We ran r²SCAN+U and HSE06 on AlTiO3 (P1) (remark: signs depend on the cell's orientation) and found that its piezoelectric stress coefficient (e21) is -0.26 C/m², its piezoelectric stress coefficient (e22) is -0.16 C/m², its piezoelectric stress coefficient (e23) is 0.20 C/m², its piezoelectric stress coefficient (e24) is 0.25 C/m², its piezoelectric stress coefficient (e25) is -0.15 C/m² and its piezoelectric stress coefficient (e26) is -0.09 C/m².
We ran r2SCAN meta-GGA on Na2MoO4 (Fd-3m) and found that its rms displacement along one axis at 0 K (Na) is 0.064 Å, its rms displacement along one axis at 0 K (Mo) is 0.036 Å and its rms displacement along one axis at 0 K (O) is 0.062 Å.